Simulation summary

Q: What does transition-state theory on r²SCAN+rVV10 give for the reaction SiH2Cl2(g) → SiHCl2* + H* (dissociative adsorption) at the two atoms of one dimer (bare Si and bare Si) on clean Si(001)-2×1, strained by −3.0% in its plane (2.22 nm² cell) (remark: this method missed its lab check on barriers)?
A: The log10 r (r in s⁻¹ per free site), from the gas phase at 1 Torr and 400 °C is 2.3, the log10 r (r in s⁻¹ per free site), from the gas phase at 1 Torr and 600 °C is 2.1, the log10 r (r in s⁻¹ per free site), from the gas phase at 1 Torr and 800 °C is 2.0, the log10 r (r in s⁻¹ per free site), from the gas phase at 1 Torr and 1000 °C is 2.0, the log10 of the surface reaction rate constant in s⁻¹, starting from the adsorbed state, at 400 °C is 10.0 and the log10 of the surface reaction rate constant in s⁻¹, starting from the adsorbed state, at 600 °C is 10.4.

Q: What does transition-state theory on RPBE//r²SCAN+rVV10 give for the reaction O-H* + InMe3 → O-InMe2* + CH4 (first ligand exchange) on hydroxylated α-cristobalite SiO$_{2}$(101) with 4.9 single silanols per nm² (1.63 nm² cell) (remark: r2SCAN+rVV10 missed its lab check on barriers)?
A: The log10 r (r in s⁻¹ per free site), from the gas phase at 1 Torr and 100 °C is -9.3, the log10 r (r in s⁻¹ per free site), from the gas phase at 1 Torr and 200 °C is -7.4, the log10 r (r in s⁻¹ per free site), from the gas phase at 1 Torr and 300 °C is -6.1 and the log10 r (r in s⁻¹ per free site), from the gas phase at 1 Torr and 400 °C is -5.2.